Simulation summary

When Mg3Y2Zn3 [No. 160] is calculated with DFT (r2SCAN), the K0 is 58 GPa.

We ran DFT (r2SCAN) on As4Ga4HgS [No. 8] and found that its enthalpy of formation is -0.42 eV/atom.

We ran DFT (r2SCAN) on BaNiO3 [P63cm] (no spin) and found that its enthalpy of formation is -1.96 eV/atom.

We ran DFT (r2SCAN) on Nb5Te4(2 1 0) [No. 87] (remark: perhaps lowered by a distortion) and found that its γ_surf is 0.40 J m-2.

We ran DFT (r2SCAN) on OZr2 [No. 164] and found that its r2SCAN square-wire resistivity ρ (w = 8 nm, T = 300 K, any SOC correction included) is 23.5 μΩ-cm, its Drude relaxation time at room temperature (r2SCAN, with any spin-orbit correction) is 11.3 fs, its r2SCAN Ziman electron-phonon resistivity at 77 K, SOC-corrected where applicable is 2.58 μΩ-cm, its plasma frequency (r2SCAN, with any SOC correction) is 4.25 eV, its temperature coefficient of the phonon-limited resistivity at room temperature (r2SCAN, with any spin-orbit correction) is 0.392 % per K and its resistivity anisotropy ρ_max/ρ_min (r2SCAN, with any spin-orbit correction) is 2.57.

When Ga5Nd3O14Si [No. 143] is calculated with DFT (r2SCAN), the max. principal κL (300 K, BTE, r2SCAN) is 1.33 W/m-K.

We ran DFT (r2SCAN) on Nb2SnC MAX phase [P63/mmc] and found that its V/N is 15.9 Å^3/atom.

When Ni2PdSi4 [No. 12] is calculated with DFT (r2SCAN), the net spin moment is 0.00 Bohr magnetons per atom.

When Bi2O7Si2 [No. 12] is calculated with hybrid DFT (HSE06), the V/N is 13.9 Å^3/atom.

When BaSnZn [No. 194] is calculated with DFT (r2SCAN), the hyperbolic window width ΔE is 0.00 eV, the C* value in CIELAB colour space is 11, the L* is 69, the a* (+ red, − green) is 11, the b* is 0.0 and the lowest of the three principal plasma energies is 0.91 eV.

When silver bismuth telluride [No. 122] is calculated with r2SCAN+rVV10, the enthalpy of formation is -0.01 eV/atom.

In the lab, TiN (rock-salt (B1), Fm-3m) shows a band gap of 0 eV (a metal, no gap). When osbornite (titanium nitride) (double counting: following, bands: r2scan, kelvin: 600, wavelength: 5000) is calculated with r2SCAN+DMFT at 600 K with no U on the anions, the paramagnetic gap from the DMFT optics calculation is 0.0 eV, the DMFT reflectance at 5000 nm is 97 %, the absorption coefficient at a wavelength of 5000 nm from dynamical mean-field theory is 72.2 per μm, the DMFT optical conductivity integrated up to 0.5 eV, normalized to the band-structure value is 89 %, the flat-surface solar absorptivity calculated by DMFT is 25.1 % and the daylight transmittance of a 10 nm film of the metal from dynamical mean-field theory is 71 %.

We ran Boltzmann equation in the hybrid HSE06 on Al2CS [No. 122] and found that its coherence (tunnelling) conductivity normalised to total κL at room temperature (HSE06 + BTE) is 0.41 %, its κL,max/κL,min at room temperature (HSE06, BTE) is 1.12, its phonon thermal conductivity κph in the direction where it is lowest, from the Boltzmann equation with HSE06 at room temperature is 60.30 W/m-K, its HSE06-BTE average phonon linewidth normalized by frequency at room temperature is 0.30 % and its Tr(κph)/3 at room temperature at the HSE06 level is 62.62 W/m-K.

We ran DFT (r2SCAN) on Mg2N3Nb(2 0 -1) [No. 15] and found that its γ_surf is 1.00 J m-2.

We ran strained cells' stresses (r2SCAN) on Ba3Hf2O7 [I4/mmm] and found that its longitudinal elastic modulus (AMSET input) is 234 GPa.

We ran DFT (r2SCAN) on CdAl4As4S [P1] and found that its high-frequency dielectric constant ε∞ (r2SCAN) is 7.90.